PdAl (Pnma, No. 62) by DFT-HSE06 => V/N 14.4 A^3/atom